First-principles data

crystal	symmetry	functional	result
MnAl2Sb2(PO4)6	P21/c	DFT-HSE06	calculated energy band gap 4.20 eV
AgZnAl2	R-3m	DFT-r2SCAN	volume-specific absorption cross-section σ_abs/V of a small sphere in H₂O (400–700 nm) 7.2 μm²/μm³; volume-specific absorption cross-section σ_abs/V of a small sphere in H₂O (700–1350 nm) 1.9 μm²/μm³